Crystal & Space group & Case & measured & Functional & Remark & Result \\
\hline
monoclinic IrPd2NiGe2 (010) & P2_1/m & thickness t = 5.7 Å & - & r²SCAN & - & workfunction 4.9 eV \\
BaCdAsF & P4/nmm & (100) surface, 4.4 Å film & - & r²SCAN & - & CBM depth below vacuum 2.6 eV \\
LiCdPtSn & F-43m & neutral Sn-on-Pt antisite, 32-atom cell & - & DFT-LDA & - & DOS within ~0.4 eV of EF 0.261 states/eV per atom \\
tetragonal LuTiN2 & P4/mmm & - & - & GGA-PBEsol & - & volume 11 Å^3/atom \\
orthorhombic BaZrGe2 (100) & Pmn2_1 & thickness t = 3.9 Å & - & GGA-PBEsol & doubtful: it includes the strain energy of another functional's geometry & surface energy γ 0.9 J m⁻² \\
orthorhombic CdMg2ZnSe2Te2 & Cmm2 & - & - & GGA-PBE & - & ΔHf -0.8 eV per atom \\
monoclinic SnBiSbTe4 & C2/m & isolated sheet, 2L & - & r2SCAN+rVV10 & - & cleavage energy 0.3 J m⁻² \\
Be3Ni & I4/mmm & - & - & GGA-PBEsol & - & volume 8 Å^3/atom \\
rhombohedral PdZn (11-20) & R-3m & thickness t = 7.1 Å & - & GGA-PBE & - & workfunction 4.4 eV \\
monoclinic Ta3Nb3C2N4 & Pm & oxygen on the nitrogen site (site 4 of 4), 25% O-doped & - & PW91 & - & DOS within ~0.4 eV of EF 0.140 states/eV per atom \\
TaRhTe2S2 & - & isolated sheet & - & GGA-PBE & - & average nearest-neighbor distance ⟨dNN⟩ 2.506 Å; thickness excluding van der Waals radii 3.346 Å; a-axis lattice constant 3.587 Å; b-axis lattice constant 12.37 Å; average distance between Te and its 3 nearest neighbours 2.779 Å; average distance between S and its 3 nearest neighbours 2.426 Å \\
rhombohedral Cs2O (11-20) & R-3m & thickness t = 10.7 Å & Cs2O (R-3m): band gap = 2.0 eV (n-type) & HSE06@PBE & - & calculated E_gap 1.8 eV \\